First-principles data

Compound  Symmetry  System  Functional  Remark  Result
intermetallic TiCu2  P63/mmc  -  r2SCAN  -  calculated band-gap energy 0.00 eV
NbW2Mo5  I4/mmm  neutral Nb-on-W antisite, 32-atom cell  SCAN+rVV10  -  mean density of states in a window of roughly ±0.4 eV centred on EF 0.455 states/eV per atom
strontium gold phosphide (SrAuP)  P-6m2  -  v2-sregTM  -  mean density of states in a window of roughly ±0.2 eV centred on EF 0.189 states/eV per atom
intermetallic Zr6AuSn2  P31m  neutral point defect V_Zr (13-fold site), pure-element reservoirs, 27-atom supercell  PBEsol  -  formation energy 3.12 eV
lead cadmium tin selenide (Pb2Cd2SnSe5)  R-3m  (11-20) facet, 8.4 Å thick  PBEsol  -  ionization potential 4.60 eV
intermetallic CoPt5  P-62m  -  PET-OMat-S (machine-learned potential)  -  C44 35.86 GPa; Poisson's ratio (Voigt–Reuss–Hill average) 0.391; polycrystalline longitudinal sound velocity 3.972 km s⁻¹; polycrystalline transverse sound velocity 1.682 km s⁻¹; elastic Debye temperature θD 229.1 K
silver gold oxide (AgAu3O4)  P-1  -  MACE-MPA-0 (machine-learned potential)  -  ΔEf -0.18 eV/atom
CdMgHg2S3Se  Pm  -  PET-OMat-S+D3(BJ) (machine-learned potential)  -  incompressibility 55 GPa
TiCrIrZn  F-43m  -  MACE-MPA-0 (machine-learned potential)  -  ΔEf -0.35 eV/atom
MnBiS2Cl  Pnma  neutral point defect S_Bi, pure-element reservoirs, 40-atom supercell  PBEsol  not the ground state  formation energy 1.74 eV
intermetallic BaCuBi  I41md  -  WC  -  calculated band-gap energy 0.00 eV
thallium zirconium sulfide (Tl2ZrS3)  P21/m  neutral point defect V_S (3-fold site), cell size N_atoms = 24  r²SCAN-L  -  calculated largest Eg near the Fermi energy 0.921 eV; calculated energy separation between the highest filled and lowest empty states 0.018 eV
W2MoVTe8  Pmm2  Fe substituting for W (site 1 of 2), 1 in 4  rVV10  -  mean density of states in a window of roughly ±0.4 eV centred on EF 0.300 states/eV per atom; net spin magnetisation per cell 0.010 Bohr magnetons; largest local spin magnetic moment μ_spin 0.903 Bohr magnetons
W3MoSSe7  Pm  neutral point defect V_Se (site 4 of 7), pure-element reservoirs, 24-atom supercell  PET-OMat-S (machine-learned potential)  doubtful: it includes the strain energy of another functional's geometry  formation energy 2.87 eV
magnesium rhodium germanide (MgRh4Ge6)  I-42m  -  PBEsol  without LO-TO splitting  ω_max(Γ) 301 cm-1
L12 TiPd3  Pm-3m  Sb substituting for Ti, 1 in 8  mTASK  doubtful: the average over energy may be far from the value at the Fermi level itself, and can even change the other way  mean density of states in a window of roughly ±0.4 eV centred on EF 0.360 states/eV per atom